Calculated properties

compound	symmetry	case	method	remark	result
AlInTa<sub>2</sub>O<sub>8</sub>	Cm	same cell size and shape as InFeTa<sub>2</sub>O<sub>8</sub>	GGA-PBEsol	-	computed smallest direct gap 4.263 eV
KAgO<sub>2</sub>	Pmmm	-	CAM-B3LYP	-	computed band gap 5.47 eV
Sr<sub>2</sub>Cu<sub>2</sub>CoO<sub>2</sub>S<sub>2</sub>	I4/mmm	-	MS0	doubtful: the cells may be in different spin or electronic states, so their differences needn't come from the stated change	magnetic moment 0.20 μB/atom
Co2Ag2Cu3	I4mm	-	r2SCAN+rVV10	-	density of states within about 0.2 eV of the Fermi level 0.503 states/eV per atom; spin polarisation near the Fermi level -48.19 %; largest spin moment on one atom 2.072 μB
B<sub>6</sub>NP<sub>5</sub>	Pmm2	-3% isotropic strain within the (001) plane	GGA-PBEsol	-	electron effective mass 0.37 m_e
Ti<sub>2</sub>Cu<sub>3</sub>	I4/mmm	+1% biaxial (001) strain at constant perpendicular cell length	optB88-vdW	-	density of states within about 0.2 eV of the Fermi level 0.869 states/eV per atom; spin polarisation near the Fermi level -7.53 %; largest spin moment on one atom 0.311 μB
Cd<sub>2</sub>HfZrN<sub>4</sub>	Imma	Imma ordered phase, 62% dissimilar pairs	r²SCAN	-	density of states within about 0.4 eV of the Fermi level 0.090 states/eV per atom; energy relative to the P2/m order 112.5 meV/atom
Ti<sub>6</sub>IrGa<sub>2</sub>	P-62m	-	HSE	-	computed band gap 0.00 eV
ZnPb3S3Se	R3m	-	r²SCAN	-	volume 24.4 Å³/atom
CB<sub>4</sub>Cl<sub>6</sub>O	R3m	P = 1 GPa	optB88-vdW	doubtful	electron effective mass 2.16 m_e
Mn<sub>6</sub>ZnSnN<sub>2</sub>	P4/mmm	-	GGA-PBEsol	-	formation energy -0.31 eV/atom
InNbF8	Amm2	-	TASK	-	median energy of the optical transitions 11.56 eV
trimanganese silicide	Pm-3n	P = 8 GPa	PBEsol+SOC	-	magnetic moment 0.36 μB/atom
Nb3Co8Ni	P3m1	at 12 GPa	PBEsol+DMFT	-	largest lasting moment of a d shell in the paramagnet 0.284 μB; largest instantaneous moment of a d shell 1.740 μB; mass enhancement of the quasiparticles 1.446
C14Cl8S2	P21/c	-	r2SCAN+D3(BJ)	-	electron effective mass 1.82 m_e
ZnCdMnNbO<sub>6</sub>	P1	spin-polarized, FM	r²SCAN	-	formation energy -2.09 eV/atom